Simulation summary

formula; symmetry; system; theory; result
MgCu4Zn2Ga; P4/mmm; -; MACE-MPA-0 (machine-learned potential); lowest zone-centre optic mode frequency (negative when imaginary) 45.40 cm⁻¹
Pt2Pd2Cd; Immm; -; r2SCAN meta-GGA; "average DOS within approximately ±0.4 eV of the Fermi level 0.980 states/eV per atom; frequency of the highest optical mode at Γ in the computed cell 204.8 cm⁻¹"
BaAg2Sn3; P6/mmm; -; HSE06 hybrid DFT; calculated bandgap 0.00 eV
CdPb4SSe4; I-4m2; -; HISS; calculated minimum direct band gap 1.242 eV
LiAgZnSiSe4; I-4; -; HSE06 hybrid DFT; atomic volume 23.5 Å^3/atom
KNaCdS2; P2/c; -; MACE-MPA-0 (machine-learned potential); atomic volume 34.3 Å^3/atom
Zn2Cd3Te5; I-4m2; -; PET-OMat-S (machine-learned potential); bulk modulus B0 37 GPa
MgCdZnSe3; P1; -; evGW@r2SCAN; calculated minimum direct band gap 3.088 eV
Mg2CdZnSe4; Cm; -; GGA-PBEsol; "lowest zone-centre optic mode frequency (negative when imaginary) 39.49 cm⁻¹; relative permittivity εr (electronic contribution, averaged over directions) 5.943; directionally averaged long-wavelength refractive index 2.438"
HfZr2N2; Immm; -; GGA-PBEsol; atomic volume 14.1 Å^3/atom
SiO2; Cc; +1.6% biaxial strain in the (010) plane, other dimensions held; MACE-MPA-0 (machine-learned potential); "strain energy 2.239 meV per atom; average in-plane stress (tensile positive) 1.424 GPa"
Hf3NbCN2; I4mm; -; SG4; atomic volume 12.9 Å^3/atom
RbAgS; P4/nmm; -; r2SCAN meta-GGA; "ρ 4.871 g/cc; ⟨dNN⟩ 2.924 Å; unit cell dimension a 4.452 Å; unit-cell parameter c 7.754 Å; average distance from the Rb site to its 13 nearest neighbors 3.589 Å"
In4N3As; P3m1; -1.2% uniaxial strain parallel to [0001]; GGA-PBEsol; "strain energy 1.175 meV per atom; applied uniaxial stress (σ > 0 for tension) -1.713 GPa"
ordered SnSe0.8Te0.2; R-3m; -; GGA-PBEsol; E_form -0.41 eV per atom
Mg2Cd2Hg2TeS5; C2; uniaxial strain ∥ [010]: +3%, transverse dimensions constant; HSE06 hybrid DFT; calculated bandgap 1.51 eV